Computed values

compound & theory & remark & ΔE (free gas → permeation TS) [eV] & E$_{ads}$ (physisorption, negative = bound) [eV] & activation energy for permeation from the physisorbed state [eV] \\
\hline
single CH$_{4}$ molecule on freestanding graphene with a pore formed by removing two fused rings (ten carbons) and capping each of the 8 edge atoms with one H & r2SCAN+rVV10 & r2SCAN+rVV10 missed its lab check on the few such cases measured & 0.43 & -0.155 & 0.59 \\